Calculated properties

Q: What does LDA give for ScGa5N6 (P3m1)?
A: The hole mass (harmonic mean over directions) is 0.560 m_e.

Q: What does PBEsol give for Ni2Nb (#71) (remark: without LO-TO splitting)?
A: The highest zone-center phonon is 243 cm-1.

Task: estimate the r²SCAN result for AlAg2Lu3 (#164) (lattice parameters set to Y3Ag2Al values).
Answer: mean distance to the nearest neighbour 3.104 Å and mean distance from the Lu site to its 14 nearest neighbours 3.351 Å

Q: What does r²SCAN give for GaMgN (#129)?
A: The volume is 12.5 Å³/atom.